{"compound": "copper(II) hexafluorozirconate", "space_group": "P2₁/c", "method": "r²SCAN", "remark": "doubtful: it includes the strain energy of another functional's geometry", "energy relative to the P-1 order [meV/atom]": 122.9}
{"compound": "K₄AuI₂Cl", "space_group": "Cmmm", "method": "HSE", "energy relative to the P-1 order [meV/atom]": 4.081}
{"compound": "Sn₂S₃Se", "space_group": "P1", "method": "r2SCAN+D3(BJ)", "energy relative to the P-1 order [meV/atom]": 2.015}